Calculated properties

optB88-vdW//rev-vdW-DF2 predicts that *CH₃N(C)CHCH(O)N(CH₃)CH₃ → *CH₃N(C)CHCH(O)N(CH₂)CH₃ + *H over Co(0001) (remark: not checked against measurements) has an energy change of the surface reaction, each species adsorbed on its own of 0.18 eV.
LAK on r2SCAN geometries predicts that an O atom (bonded to 2 In, 1 Ga and 1 Zn; 3.57 Å from the defect) at interstitial H (charge +1; as a hydroxyl; nearest metals Ga at 2.4 Å, Zn at 2.5 Å, In at 2.6 Å, In at 3.1 Å and Zn at 3.1 Å) in a-InGaZnO₄ obtained at a quenching rate of 3 K ps⁻¹ (remark: such values missed their lab check; a learned potential made the glass) has a C_Q (e²qQ/h) of ¹⁷O of -2.86 MHz.
PBEsol on rescaled r2SCAN geometries gives C bound to the Ti vacancy in TiCo (space group Pm-3m, no. 221) (C coordinated by 2 Co and 4 Ti, one Co atom displaced from its own site onto the Ti sublattice) (remark: not checked against measurements; run without spin, though r2SCAN and PBEsol would make the crystal ferromagnetic; the whole cell distorts, so it may depend much on the cell's size; the whole cell distorts around the lone vacancy, so it may depend much on the cell's size; a site further from the vacancy may bind it more; the lone vacancy reconstructs, with one Co atom moved from its own site to a site of Ti) a ZPE-uncorrected E_bind(C_i–vacancy) with attraction taken as positive of 0.13 eV and a vacancy trap binding energy for the carbon interstitial (attraction positive, r2SCAN ZPVE included) of 0.13 eV.
r2SCAN with HSE06 band edges + a polaron self-interaction correction gives Au incorporated on the Y sublattice in YAG (Al₅Y₃O₁₂) (remark: spin-orbit coupling matters here, and is left out; less sure for a partly filled d or f shell; a charge may not be stable; the host's gap may be too narrow) a trap level Et − Ev (+1/0) of 1.52 eV and a trap depth Ec − Et (+1/0) of 4.73 eV.